First-principles data

According to r2SCAN, tetragonal CuGdF$_{6}$ in I4/m has a largest local moment of 6.80 Bohr magnetons, a J$_{s}$ of 0.45 T and a magnetic energy difference ΔE = E$_{other}$ − E$_{FM}$ (lowest-energy other order) of -15 meV per magnetic atom.
According to r2SCAN+U, tetragonal UNa$_{3}$F$_{8}$ in I4/mmm (remark: the magnetic order is undecided) has a largest local moment of 0.86 Bohr magnetons, a J$_{s}$ of 0.07 T and a magnetic energy difference ΔE = E$_{other}$ − E$_{FM}$ (lowest-energy other order) of 0.0 meV per magnetic atom.
At the r2SCAN+rVV10 level, VOF in Cmmm (remark: the magnetic order is undecided) shows a largest local moment of 1.64 Bohr magnetons, a J$_{s}$ of 0.72 T and a magnetic energy difference ΔE = E$_{other}$ − E$_{FM}$ (lowest-energy other order) of 0.0 meV per magnetic atom.
According to r2SCAN, rhombohedral AlFe$_{3}$Zr$_{2}$ in R$\bar{3}$m has a largest local moment of 2.42 Bohr magnetons, a J$_{s}$ of 0.00 T, a Fermi-level spin polarization magnitude of 0.0 % and a magnetic energy difference ΔE = E$_{other}$ − E$_{FM}$ (lowest-energy other order) of -10 meV per magnetic atom.